First-principles data

Task: estimate the HSE06 ΔSCF on r2SCAN+rVV10 geometries result for a C atom (bonded to H, O and 2 C) of intact adsorbed AlMe2(OiPr) on amorphous Al2O3 with 7.2 F per nm² (coverage 0.90 per nm²) (remark: its lab check passed, but had no case like this; one small patch, and a learned potential made the glass; the surface is metastable, as it has a lower form; a bond of the surface opens).
Answer: core-level C 1s binding energy (from the vacuum level of the adsorbate-free surface, calibrated to one measured line) 292.83 eV

Q: What does PBEsol ΔSCF on r2SCAN+rVV10 geometries give for a C atom (bonded to 2 H, N and C; one of 4 alike) of intact adsorbed SiH2(NEt2)2 on Ru(0001) with 1 ML of H in fcc sites (adsorption density 0.63 nm⁻²) (remark: its lab check passed, but had no case like this; at best metastable, as a reacted form is lower)?
A: The core-level C 1s binding energy (from the Fermi level, calibrated to one measured line) is 285.48 eV.

Q: What does r2SCAN ΔSCF on r2SCAN+rVV10 geometries give for a C atom (bonded to H and 2 C) of intact adsorbed 2,2,6,6-tetramethyl-3,5-heptanedione (enol) on monoclinic HfO₂(1̄11) hydroxylated to 2.3 bridged and 2.3 terminal OH groups/nm² (adsorption density 0.57 nm⁻²) (remark: its lab check passed, but had no case like this; at best metastable, as a reacted form is lower)?
A: The core-level C 1s binding energy (from the vacuum level of the adsorbate-free surface, calibrated to one measured line) is 289.94 eV.

Q: What does PBEsol ΔSCF on r2SCAN+rVV10 geometries give for a C atom (in C2H7NOSb; bonded to 3 H and N; C-N 1.46 Å) of the adsorbed product of the step O-Sb(NMe2)2* + H2O → O-Sb(NMe2)(OH)* + HNMe2 (earlier: Sb(NMe2)3 binds at O-H and loses NMe2 as HNMe2) on (101) surface of α-cristobalite SiO₂ with a single-silanol density of 4.9 nm⁻² (adsorption density 0.61 nm⁻²) (remark: its lab check passed, but had no case like this; the product may have lower forms; less sure, as electrons probably drifted into a level that the hole pulls down)?
A: The core-level C 1s binding energy (from the vacuum level of the adsorbate-free surface, calibrated to one measured line) is 291.47 eV.